Computed values

formula  system  theory  remark  result
amorphous SiO2 surface bearing 4.1 OH groups per nm²  reaction O-H* + Ru(EtCp)2 → O-Ru(EtCp)* + EtCpH (Ru(EtCp)2 = bis(ethylcyclopentadienyl)ruthenium) at a full inhibitor layer of (dimethylamino)trimethylsilane (bound by SiMe3(NMe2) + H* → SiC3H9* + C2H7N; 2.8 per nm²), less one molecule per cell,, cell footprint 1.45 nm², gas pressure set to 10 Pa  transition-state theory on rev-vdW-DF2//r2SCAN+rVV10  not checked against measurements; one patch of a glass that a learned potential made; the slab has a lower form; with estimated vibrations  250 °C desorption rate constant of the gaseous product, as log10(k/s⁻¹) 9.5
amorphous HfO2 surface bearing 6.7 OH groups per nm²  reaction O-H* + GaMe3 → O-GaMe2* + CH4 (GaMe3 = trimethylgallium) at a full inhibitor layer of aniline (bound by aniline + OH* → C6H6N* + H2O; 4.2 per nm²), cell footprint 1.19 nm², gas pressure set to 10 Pa  transition-state theory on r2SCAN+rVV10  not checked against measurements; one patch of a glass that a learned potential made; with estimated vibrations  250 °C desorption rate constant of the gaseous product, as log10(k/s⁻¹) 12.3; decadic logarithm of the reaction probability per incident molecule at 250 °C -15.3